First-principles data

am-Ga2O3, O atom (bonded to 3 Ga at 1.91 to 2.03 Å), defect-free, quenched sample 7 by HSE06 on r2SCAN geometries (remark: such values missed their lab check; a learned potential made the glass) -> ¹⁷O C_Q 3.25 MHz